Computed values

With PBE, we obtain for Nb₂Rb₃AsSe₁₁ (space group No. 9) a formation energy of -0.75 eV/atom.
Calculations on CdNa₂Ge₂S₆ (space group No. 9) with OFR2 yield a formation energy of -0.73 eV/atom.